First-principles data

With r2SCAN+U, we obtain for WBa2F8 in C2/m a magnetisation of 0.12 T.

With DFT-r2SCAN, we obtain for GaMnCoSe4 in P4_122 a magnetisation of 0.41 T and a spin polarisation at Fermi level of 100 %.

With r2SCAN+rVV10, we obtain for UCdRb2Te4 in P2/m a magnetisation of 0.079 T and a spin polarisation at Fermi level of 100 %.

With DFT-r2SCAN, we obtain for Sc12C5N in C2/m a magnetisation of 0.018 T and a spin polarisation at Fermi level of 2 %.